DFT results

When Al2 C1 Ta3(211) surface [P4132, No. 213] is calculated with r2SCAN, the surface energy is 2.69 J/m². We ran r2SCAN on Rh1 Se3 Y4(411) surface [I-43m, No. 217] and found that its surface energy is 0.96 J/m². When Ni1 Pd1 Sb2(10-12) surface [P-3m1, No. 164] (non-spin-polarized) is calculated with r2SCAN+rVV10, the surface energy is 1.14 J/m². When Li3 O4 V1(112) surface [I-42m, No. 121] is calculated with r2SCAN, the surface energy is 0.79 J/m².